At the LDA level, La2SbTe in R-3m, No. 166 shows a density of 6.76 g/cm^3, an energy above the lowest-energy combination of other phases of -3 meV atom⁻¹ and a density of states at the Fermi level of 0.45 per eV per atom.

According to r2SCAN, NaCuS in P63/mmc has a density of 3.72 g/cm^3, an energy above the lowest-energy combination of other phases of 11 meV atom⁻¹ and a cohesive energy of 3.44 eV atom⁻¹.

According to r2SCAN, Bi2TeO6 in Cmce, No. 64 has a density of 8.81 g/cm^3, an energy above the lowest-energy combination of other phases of 8 meV atom⁻¹ and a cohesive energy of 3.91 eV atom⁻¹.

According to r²SCAN+rVV10, K13Sc24S40 in Cm, No. 8 has a density of 2.86 g/cm^3, an energy above the lowest-energy combination of other phases of 26 meV atom⁻¹, a cohesive energy of 5.16 eV atom⁻¹ and a density of states at the Fermi level of 0.14 per eV per atom.

At the r2SCAN level, LaFe2Si2 in I4/mmm, No. 139 shows a density of 5.94 g/cm^3, an energy above the lowest-energy combination of other phases of 26 meV atom⁻¹, a cohesive energy of 5.00 eV atom⁻¹ and a density of states at the Fermi level of 0.53 per eV per atom.

As measured, Y2S3 (P21/m) has a cohesive energy of 5.91 eV per atom (heats of formation). As measured, Y2S3 (δ, P21/m) has a density of 3.87 g/cm³. According to r2SCAN, yttrium sulfide in R-3c, No. 167 has a density of 3.58 g/cm^3, an energy above the lowest-energy combination of other phases of 20 meV atom⁻¹ and a cohesive energy of 5.81 eV atom⁻¹.

According to r2SCAN, Tm6Ni3Zn2 in I4/mmm, No. 139 has a density of 9.83 g/cm^3, an energy above the lowest-energy combination of other phases of 25 meV atom⁻¹ and a density of states at the Fermi level of 0.58 per eV per atom.

At the r2SCAN level, CsNi20N4 in P4/mmm, No. 123 shows a density of 6.93 g/cm^3, an energy above the lowest-energy combination of other phases of 83 meV atom⁻¹, a cohesive energy of 4.46 eV atom⁻¹ and a density of states at the Fermi level of 0.73 per eV per atom.

At the r2SCAN level, CsPt2Ge2 in Fmmm shows a density of 8.42 g/cm^3, an energy above the lowest-energy combination of other phases of -43 meV atom⁻¹, a cohesive energy of 4.47 eV atom⁻¹ and a density of states at the Fermi level of 0.24 per eV per atom.

According to r2SCAN, TiVMnFe in F-43m, No. 216 (spin-paired calculation) has a density of 7.18 g/cm^3, a cohesive energy of 4.45 eV atom⁻¹ and a density of states at the Fermi level of 0.234 per eV per atom.

According to r2SCAN, Be3WN4 in Pmn21, No. 31 has a density of 6.23 g/cm^3, an energy above the lowest-energy combination of other phases of -10 meV atom⁻¹ and a cohesive energy of 5.79 eV atom⁻¹.

At the r2SCAN level, CuScHf2N4 in Cmmm, No. 65 shows a density of 9.21 g/cm^3, an energy above the lowest-energy combination of other phases of 196 meV atom⁻¹, a cohesive energy of 6.42 eV atom⁻¹ and a density of states at the Fermi level of 0.17 per eV per atom.

Measurements on RuAl (Pm-3m) find a density of 7.95 g/cm³ (B2). According to PBEsol, B2 ruthenium aluminide in Pm-3m, No. 221 has a density of 8.07 g/cm^3, an energy above the lowest-energy combination of other phases of -68 meV atom⁻¹ and a density of states at the Fermi level of 0.79 per eV per atom.

At the r2SCAN level, TiPt5Cu4 in Cmmm, No. 65 shows a density of 15.49 g/cm^3, an energy above the lowest-energy combination of other phases of 26 meV atom⁻¹, a cohesive energy of 5.31 eV atom⁻¹ and a density of states at the Fermi level of 0.60 per eV per atom.

According to r2SCAN, Zr2TaInC2 in P63/mmc has a density of 8.85 g/cm^3, a cohesive energy of 6.99 eV atom⁻¹ and a density of states at the Fermi level of 0.253 per eV per atom.

At the r2SCAN level, Ru4Pt3 in R-3m, No. 166 shows a density of 16.36 g/cm^3, an energy above the lowest-energy combination of other phases of 52 meV atom⁻¹, a cohesive energy of 6.01 eV atom⁻¹ and a density of states at the Fermi level of 1.25 per eV per atom.

At the r²SCAN+rVV10 level, GeSbTe in Imm2, No. 44 shows a density of 6.25 g/cm^3 and a cohesive energy of 3.10 eV atom⁻¹.

Measurements on SiO2 (amorphous, fused quartz fiber) find a density of 2.2 g/cm³. Measurements on SiO2 (quartz, P3121) find a cohesive energy of 434 kcal/mol. According to r2SCAN, silica in P212121, No. 19 has a density of 2.22 g/cm^3, an energy above the lowest-energy combination of other phases of 10 meV atom⁻¹ and a cohesive energy of 6.46 eV atom⁻¹.

According to r2SCAN, Rh6Pd2Zn6Te in P-4m2, No. 115 has a density of 10.31 g/cm^3, an energy above the lowest-energy combination of other phases of 66 meV atom⁻¹, a cohesive energy of 3.87 eV atom⁻¹ and a density of states at the Fermi level of 0.37 per eV per atom.

Experiment gives MnTe (P63/mmc) a cohesive energy of 585 kJ/mol (heats of formation). Experiment gives MnTe (hexagonal, P63/mmc) a density of 6 g/cm³ (298 K). According to r²SCAN+rVV10, MnTe in F-43m has a density of 4.91 g/cm^3, an energy above the lowest-energy combination of other phases of 29 meV atom⁻¹ and a cohesive energy of 3.52 eV atom⁻¹.

At the r²SCAN+rVV10 level, GeNCl in R3m, No. 160 shows a density of 4.23 g/cm^3, an energy above the lowest-energy combination of other phases of 224 meV atom⁻¹ and a cohesive energy of 3.79 eV atom⁻¹.

According to r2SCAN, Ba2Sr4C9 in C2/m, No. 12 has a density of 4.42 g/cm^3, an energy above the lowest-energy combination of other phases of 8 meV atom⁻¹ and a cohesive energy of 5.47 eV atom⁻¹.

According to r²SCAN+rVV10, Cd9Te7Se2 in F-43m, No. 216 has a density of 5.75 g/cm^3, an energy above the lowest-energy combination of other phases of 53 meV atom⁻¹ and a cohesive energy of 2.45 eV atom⁻¹.

As measured, CaMnSi2O6 (C2/c) has a density of 3.6 g/cm³ (johannsenite). According to r²SCAN+U, CaMnSi2O6 in C2/c has a density of 3.55 g/cm^3 and an energy above the lowest-energy combination of other phases of 0 meV atom⁻¹.

As measured, Ni2O3 (phase not stated) has a density of 4.83 g/cm³. According to r2SCAN, nickel(III) oxide in R-3, No. 148 has a density of 6.14 g/cm^3 and a cohesive energy of 4.65 eV atom⁻¹.

According to r²SCAN+rVV10, PdAlGeIrTe2 in P21/c, No. 14 has a density of 8.88 g/cm^3, an energy above the lowest-energy combination of other phases of 88 meV atom⁻¹ and a cohesive energy of 4.59 eV atom⁻¹.

At the r²SCAN+rVV10 level, RbY21Ni14Si14Cl14 in P-6 shows a density of 4.10 g/cm^3, an energy above the lowest-energy combination of other phases of -37 meV atom⁻¹, a cohesive energy of 5.27 eV atom⁻¹ and a density of states at the Fermi level of 0.47 per eV per atom.

According to r²SCAN+rVV10, TaMoTeF15 in P-3, No. 147 has a density of 4.40 g/cm^3, an energy above the lowest-energy combination of other phases of 17 meV atom⁻¹ and a cohesive energy of 4.50 eV atom⁻¹.

At the r²SCAN+rVV10 level, MnMo17S36 in Amm2, No. 38 shows a density of 4.85 g/cm^3, an energy above the lowest-energy combination of other phases of 30 meV atom⁻¹ and a cohesive energy of 4.96 eV atom⁻¹.

At the r2SCAN level, Y2Mg3Ge3O12 in I41/acd, No. 142 shows a density of 4.83 g/cm^3, an energy above the lowest-energy combination of other phases of 7 meV atom⁻¹ and a cohesive energy of 5.72 eV atom⁻¹.

Measurements on BeTe (F-43m) find a cohesive energy of 661 kJ/mol (heats of formation). Measurements on BeTe (zincblende, F-43m) find a density of 5.09 g/cm³ (calculated (X-ray) density). At the r²SCAN+rVV10 level, wurtzite beryllium telluride in P63mc, No. 186 shows a density of 5.03 g/cm^3, an energy above the lowest-energy combination of other phases of 6 meV atom⁻¹ and a cohesive energy of 3.64 eV atom⁻¹.

At the r2SCAN level, CaNdIn2As3 in P3m1, No. 156 shows a density of 5.55 g/cm^3 and an energy above the lowest-energy combination of other phases of 35 meV atom⁻¹.